DFT results

LiIn2SbTe2 [I-4m2], -0.75% biaxial strain in the (110) plane by PBEsol+D3(BJ) => computed band gap 0.44 eV
ZrTi3N4O2 [Amm2] by DFT (LDA) (remark: doubtful) => hole mass (harmonic mean over directions) 0.491 m_e
cesium aluminate [No. 141] by RPA@r2SCAN => formation energy -2.86 eV per atom
Sc3C2 [No. 164], at 5 GPa by MACE-MPA-0 (machine-learned potential) (remark: without LO-TO splitting) => highest zone-center phonon 552 cm⁻¹